Computed values

Formula  Space group  System  observed  Method  Remark  Result
rhombohedral NaTaO3  R3c  -  NaTaO3 (orthorhombic, Pnma): band gap = 4.1 eV (direct)  HSE06@PBE  -  calculated bandgap energy 4.6 eV
orthorhombic ordered In0.5Ga0.5S  Pmn21  -  -  DFT (PBEsol)  -  relative permittivity εr (electronic contribution, averaged over directions) 9.886; long-wavelength refractive index n∞ averaged over polarisation directions 3.144
cubic SnS2  Fd-3m  -  -  DFT (PBEsol)  -  mean atomic volume 23 A^3/atom
rhombohedral ordered In2Si1.5Ge0.5O7  R-3m  -  -  DFT (PBE)  doubtful: the cell and its end members may not have kept one structure  mixing enthalpy with respect to Fd-3m In2Ge2O7 and Fd-3m In2Si2O7 -2.794 meV/atom
orthorhombic NiSi (010)  Pmmn  9.8 Å film  -  DFT-LDA  doubtful: it includes the strain energy of another functional's geometry  surface formation energy 2.1 J/m²
tetragonal ordered Hf0.75Zr0.25O2  I-42m  -  -  optB88-vdW  -  electron effective mass m* 0.87 m_0
rhombohedral GaAlNP (11-20)  R3m  3.5 Å film  -  DFT (PBE)  -  surface formation energy 0.4 J/m²
tetragonal ordered Hf0.5Zr0.5NF  P-4m2  neutral Hf vacancy, 24-atom cell  -  DFT (PBEsol)  -  cell spin magnetic moment 2 Bohr magnetons; maximum local spin moment 0.310 Bohr magnetons
trigonal AlYO3  P3m1  -  -  HSE06@PBE  -  calculated bandgap energy 4.6 eV
NbW2MoS8  Pmm2  neutral S vacancy (site 4 of 4), 24-atom cell  -  DFT (PBE)  doubtful  density of states within about 0.4 eV of the Fermi energy 0.280 states/eV per atom
monoclinic AuAgTe4  P2/c  neutral Ag antisite on the Au site, 24-atom cell, from the pure elements  -  DFT-LDA  doubtful: it includes the strain energy of another functional's geometry  E_form 0.0 eV
Al5In3Ga2As10  Pm  -  -  DFT (r2SCAN)  -  average distance from In to its 4 nearest neighbors 2.609 Å; average distance from Al to its 4 nearest neighbors 2.467 Å
β-PbO  -  ultrathin sheet, 2 layers  -  DFT (r2SCAN)  -  hole effective mass mh* harmonically averaged over directions 2.508 m_0
MgCd4Se5  I-4m2  (100) surface, 4.3 Å film  -  DFT (PBEsol)  -  ionisation energy 5.8 eV
monoclinic ordered Ga0.5Al0.5  C2/m  neutral Al vacancy, 36-atom cell, Al-rich  -  DFT (PBEsol)  doubtful  E_form 0.2 eV
rucklidgeite (PbBi2Te4)  R-3m  ultrathin sheet, 1 layer  -  HSEsol  -  calculated Eg^dir 1.632 eV
La3Pb7  Cmmm  (100) surface, 9.5 Å film  -  PBE+D3(BJ)  doubtful: it includes the strain energy of another functional's geometry  surface formation energy 0.9 J/m²
monoclinic Al4GeO8 (001)  C2/m  7.6 Å film  -  AM05  -  ionisation energy 6.6 eV
monoclinic ordered NiGe0.5Si0.5 (010)  P21/m  6.8 Å film  -  DFT (PBEsol)  -  density of states within about 0.2 eV of the Fermi energy 0.431 states/eV per atom
LiOs2CuO6  R32  Sn substituting for Cu, 1 in 4  -  DFT (PBE)  -  density of states within about 0.4 eV of the Fermi energy 0.613 states/eV per atom
BaCd2CSe  P3m1  neutral Cd vacancy (3-fold site), under -1% of biaxial strain in the (0001) plane (on the ordered crystal's own axes), 30-atom cell  -  DFT (PBE)  doubtful: the moment doesn't fit the electron count, so bands are partly filled on this k-mesh  calculated HOMO-LUMO energy gap ΔEHL 0.000 eV
tetragonal HfPdBi (110)  I4mm  9.6 Å film  -  PET-OMat-S (machine-learned potential)  -  surface formation energy 0.9 J/m²
orthorhombic SiSe2  Ibam  under +1% of biaxial strain in the (100) plane  unstrained SiSe2 (phase not stated): band gap = 2.4 eV  MS2  -  calculated max. energy gap near EF 2.005 eV; calculated HOMO-LUMO energy gap ΔEHL 2.005 eV
rhombohedral CdInAlO4  R3m  -  -  DFT-LDA  -  calculated max. energy gap near EF 0.983 eV; calculated HOMO-LUMO energy gap ΔEHL 0.983 eV
trigonal LaYO3 (11-20)  P-3m1  7.5 Å film  -  MACE-MPA-0 (machine-learned potential)  -  surface formation energy 1.1 J/m²
hexagonal TaCrN2  P-6  -  -  DFT (PBE)  -  density of states within about 0.4 eV of the Fermi energy 0.428 states/eV per atom; spin polarisation of the electronic states near the Fermi level 57.86 %; maximum local spin moment 1.183 Bohr magnetons
rhombohedral Ti3HfCN3 (11-20)  R3m  4.6 Å film  -  DFT (r2SCAN)  doubtful: it includes the strain energy of another functional's geometry  surface formation energy 3.3 J/m²
rhombohedral CuAlTe2  R-3m  -  -  DFT (PBEsol)  -  E_f -0.2 eV per atom
WZrSi2  Pmc21  (010) surface, 5.0 Å film  -  optB88-vdW  -  work function 4.1 eV
tetragonal Ni3Cu3Sb2  P-4m2  Sb-site Si (next to 4 Cu and 8 Ni), 25% Si  -  DFT (PBEsol)  -  density of states within about 0.4 eV of the Fermi energy 0.556 states/eV per atom
trigonal RuCoNi (11-20)  P3m1  6.4 Å film  -  DFT (PBEsol)  -  average nearest-neighbor distance 2.391 Å; separation of the film's two opposite outermost atomic planes 4.987 Å; minimum interatomic distance 2.353 Å
rhombohedral ordered GaTe0.5Se0.5  R3m  neutral Se vacancy, 28-atom cell, from the pure elements  -  DFT-LDA  doubtful: it includes the strain energy of another functional's geometry  E_form 3.3 eV